Computed values

an SnS-type monolayer of SiGeS2 (Si and S above, Ge and S below), relaxed from a polar start by GGA-PBEsol (remark: not checked against measurements; another form is lower than the polar one) → absolute VBM position (referenced to the vacuum above) -5.365 eV, CB edge position vs. top vacuum level -4.194 eV
a bilayer of SnSSe (Se-Sn-S from the bottom) on PtSe2 in AbC AbC stacking, sites lettered from the bottom, anions in capitals, strained to a common lattice by r²SCAN+rVV10 (remark: not checked against measurements) → energy of the top of the valence band measured from the vacuum level on the upper side, at 0.34 of the distance from Γ to K -6.070 eV, contribution of layer 1 from the bottom to the valence band maximum 86 %, contribution of layer 2 from the bottom to the valence band maximum 14 %, M-valley conduction band edge E<sub>c</sub> relative to the vacuum level on the upper side -5.331 eV, CBM weight on layer 1 from the bottom 6 %, CBM weight on layer 2 from the bottom 94 %